First-principles data

Zn(NO₃)₂·2H₂O [P2₁/c, No. 14]; r2SCAN+D4; mass density: 2.66 g cm⁻³; decomposition energy (negative if stable): -3 meV atom⁻¹
hcp Cd [P63/mmc], (10-10) surface; r2SCAN+rVV10; vacuum work function: 4.11 eV [experiment: Cd (P63/mmc): work function 4 eV (photoelectric)]
Mg2In4Sn2As8H [Cm], no spin; r²SCAN; mass density: 4.97 g cm⁻³; cohesive energy (E_coh): 2.90 eV/atom; N(E_F): 0.386 per eV per atom
CsSmCdSe3 [Cmcm], (011) surface; r2SCAN+rVV10; γ_surf: 0.49 J/m^2
AgZnPO4 [P63]; HSE06; calculated direct band gap: 3.76 eV
Y₂GaSi [P2₁/m, No. 11]; r²SCAN (remark: the magnetic order is undecided); maximum local magnetic moment: 0.10 Bohr magnetons; magnetization: 0.00 T; absolute DOS spin polarization at E_F: 0.00 %; magnetic energy difference ΔE = E_other − E_FM (lowest-energy other order): -4 meV per magnetic atom
Hf3TaAl2C2 [P3m1], (01-11) surface; r2SCAN+rVV10; γ_surf: 2.48 J/m^2
AuGeTe [Pmn2₁, No. 31]; r2SCAN+D4; atomic volume: 25.9 A^3/atom
BaMn₂O₄ [P2₁/m, No. 11]; r²SCAN; atomic volume: 13.8 A^3/atom
chalcopyrite silver indium telluride, spin polarization neglected; HSE06; calculated E_gap: 0.99 eV [experiment: AgInTe2 (I-42d): band gap 1.0 eV]
YCuTe₂ [P3m1, No. 156]; r²SCAN; atomic volume: 28.2 A^3/atom
SrAg6Sn2 [P4/mmm]; r²SCAN; E_f: -0.17 eV/atom
Sc₆Pt₅ (013) [Immm, No. 71]; r2SCAN+rVV10; vacuum work function: 3.33 eV
CdSnSbP [Cc, No. 9], Pt incorporated on the Cd sublattice; the study of a defect (r2SCAN+rVV10, against HSE06's band edges); defect formation energy (DFE) with E_F at the center of the band gap, under defect-favoring growth conditions: 2.34 eV
CuMgInTe₃ (512̄) [Cm, No. 8]; r²SCAN; γ_surf: 0.36 J/m^2
Ir₃Zn (0001) [P6₃/mmc, No. 194]; r²SCAN; γ_surf: 1.86 J/m^2
YbAu2In [Fm-3m], (211) surface; PBEsol; vacuum work function: 3.76 eV
HfNb₂C₂ [Immm, No. 71], dilute limit of Cl doping; r²SCAN; E_sol(Cl_C): 1.11 eV; solution energy of Cl on the C site at saturation: 3.92 eV; Cl_C defect relaxation volume ΔV_rel: 8.1 Å3
MgInF5 [C2/c], (010) surface; r²SCAN; valence band maximum below the vacuum level: 9.12 eV
Ca₃Zn₂P₄ [C2/m, No. 12]; HSE06; calculated E_gap: 0.10 eV
barytocalcite barium calcium carbonate; r2SCAN+rVV10; modulus of rigidity: 31 GPa; E: 80 GPa
TlCu₄S₃ [P4/mmm, No. 123]; r²SCAN; E_f: -0.30 eV/atom
α-titanium nitride bromide; r2SCAN+rVV10; magnetic moment per atom: 0.00 Bohr magnetons per atom
rubidium tungstate (Rb₂WO₄) [C2/m, No. 12], (001) slab; r2SCAN+rVV10 (remark: about 1.8 eV less on a face of like energy); depth of the conduction band minimum below the vacuum level in semilocal DFT: 1.56 eV; ionisation energy I at the semilocal level: 6.79 eV